Calculated properties

Q: What does r2SCAN give for CrB-type SrSi (Cmcm)?
A: The elastic shear modulus is 34 GPa and the modulus of elasticity is 81 GPa.

Task: estimate the r²SCAN+rVV10 result for GaGe2Sb (I-42d).
Answer: average volume per atom 26 Å³ per atom

Task: estimate the r²SCANh result for half-Heusler PbPdZr.
Answer: magnetization M 0.0 Bohr magnetons per atom

Task: estimate the r2SCAN result for RhSbAs (P2_1/c).
Answer: average volume per atom 20 Å³ per atom

Task: estimate the HSE06 result for HfSi2O6 (C2/c).
Answer: theoretical direct band gap 7.52 eV

Task: estimate the G₀W₀@HSE06 with spin-orbit coupling result for HfAs2 (Pnma).
Answer: E_inv (G0W0, negative for inverted bands) 0.16 eV and classification margin from one-shot GW 0.16 eV

Q: What does HSE06 give for RaBrCl (Pnma)?
A: The theoretical direct band gap is 5.75 eV and the theoretical band gap with SOC is 5.57 eV.

Q: What does HSE06 give for GaZnAsS (R3m)?
A: The theoretical band-gap energy is 1.9 eV.